DFT results

| Compound | Space group | Case | Theory | Remark | Result |
|---|---|---|---|---|---|
| tetragonal RuTiSr2O6 | P4/mmm | N_O defect (next to 2 Ru), 8.33% N | PBE | - | density of states N(E) averaged over approximately EF ± 0.4 eV 0.152 states/eV per atom; spin polarization near the Fermi level -4.37 %; net spin magnetisation per cell 0.159 μ_B; maximum site-projected spin moment 0.035 μ_B |
| ScTiN2 | P4/mmm | - | PBE | - | density of states N(E) averaged over approximately EF ± 0.4 eV 0.291 states/eV per atom; highest zone-center phonon frequency of the computed cell 581.1 cm⁻¹; ΔH_mix relative to ScN (Fm-3m) and TiN (Fm-3m) 27.88 meV/atom |
| orthorhombic Si8GeCSn6 | Amm2 | - | PBEsol | - | density of states N(E) averaged over approximately EF ± 0.4 eV 0.168 states/eV per atom |
| trigonal TiMoSe2Te2 | P3m1 | Bi_Se defect (next to 3 Ti), 1 in 8 | r²SCAN+D3(BJ) | - | density of states N(E) averaged over approximately EF ± 0.4 eV 0.383 states/eV per atom |
| trigonal SnSi5C4Ge2 | P3m1 | Ga_Si defect (site 4 of 5), 1 in 15 | GFN1-xTB (tight binding) | - | density of states N(E) averaged over approximately EF ± 0.4 eV 0.111 states/eV per atom |
| trigonal VWS3Se | P3m1 | Te_Se defect, 1 in 4 | r2SCAN | - | density of states N(E) averaged over approximately EF ± 0.4 eV 0.147 states/eV per atom; spin polarization near the Fermi level -37.27 %; net spin magnetisation per cell 3.703 μ_B; maximum site-projected spin moment 0.863 μ_B |
| tetragonal Hf2TiZrC2N2 | P4/mmm | - | r2SCAN | - | density of states N(E) averaged over approximately EF ± 0.4 eV 0.247 states/eV per atom |
| trigonal TiZrHfN3 | P3m1 | - | r2SCAN | - | density of states N(E) averaged over approximately EF ± 0.4 eV 0.339 states/eV per atom |
| CuPt-ordered GaInSb2 | - | Sn_In defect, 25% Sn | r2SCAN | - | density of states N(E) averaged over approximately EF ± 0.4 eV 0.178 states/eV per atom |
| orthorhombic WTaCN | Pmm2 | - | LAK | - | density of states N(E) averaged over approximately EF ± 0.4 eV 0.076 states/eV per atom |
| orthorhombic TaSiCSn | Pmm2 | v_Sn⁰ defect, 32-atom cell | PBE | - | density of states N(E) averaged over approximately EF ± 0.4 eV 0.445 states/eV per atom |
| face-centered cubic Co | - | Pt_Co defect, 1 in 27 | r2SCAN | - | density of states N(E) averaged over approximately EF ± 0.4 eV 0.779 states/eV per atom; spin polarization near the Fermi level -65.27 %; net spin magnetisation per cell 48.81 μ_B; maximum site-projected spin moment 1.922 μ_B |
| trigonal HfSTe | P3m1 | Cl_S defect, 1 in 9 | optB88-vdW | - | density of states N(E) averaged over approximately EF ± 0.4 eV 0.216 states/eV per atom |
| trigonal Al2In | P-3m1 | - | LDA | - | density of states N(E) averaged over approximately EF ± 0.4 eV 0.427 states/eV per atom |
| rhombohedral TiNaO2 | R3m | v_O⁰ defect (3-fold site), 28-atom cell | r²SCAN+D3(BJ) | - | density of states N(E) averaged over approximately EF ± 0.4 eV 0.455 states/eV per atom |
| hexagonal Os2Sc | P63/mmc | Ti_Sc defect, 1 in 12 | r2SCAN | - | density of states N(E) averaged over approximately EF ± 0.4 eV 0.860 states/eV per atom |
| orthorhombic Al2CuMg | Cmcm | - | r²SCAN+D3(BJ)-ATM | - | density of states N(E) averaged over approximately EF ± 0.4 eV 0.245 states/eV per atom |
| monoclinic Al2NiCo | P2/m | Pd_Ni defect, 1 in 8 | optB88-vdW | - | density of states N(E) averaged over approximately EF ± 0.4 eV 0.731 states/eV per atom; spin polarization near the Fermi level -24.75 %; net spin magnetisation per cell 4.686 μ_B; maximum site-projected spin moment 0.536 μ_B |
| orthorhombic WTiSi4 | F222 | - | r2SCAN | - | density of states N(E) averaged over approximately EF ± 0.4 eV 0.311 states/eV per atom |
| hexagonal MoTaSe4 | P-6m2 | As_Se defect (next to 3 Mo), 1 in 16 | optB88-vdW | - | density of states N(E) averaged over approximately EF ± 0.4 eV 0.458 states/eV per atom |
| Au4Pb2As2PSb | Cm | - | PBE | - | density of states N(E) averaged over approximately EF ± 0.4 eV 0.401 states/eV per atom |
| tetragonal NiMgH2 | P4/mmm | Mn_Mg defect, under +1% of biaxial strain in the (001) plane (on the ordered crystal's own axes), 1 in 8 | PBEsol | - | density of states N(E) averaged over approximately EF ± 0.4 eV 0.186 states/eV per atom; spin polarization near the Fermi level -12.56 %; maximum site-projected spin moment 3.393 μ_B |
| orthorhombic AlGaTi2 | Pmmm | Ta_Ti defect, under +1% of biaxial strain in the (001) plane ({100} on the underlying tetragonal axes), 25% Ta | SCAN | - | density of states N(E) averaged over approximately EF ± 0.4 eV 0.609 states/eV per atom |
| TaNbN2 | Pmm2 | C substituting for N (next to 2 Nb and 4 Ta), 6.25% C | PBEsol | doubtful | density of states N(E) averaged over approximately EF ± 0.4 eV 0.174 states/eV per atom |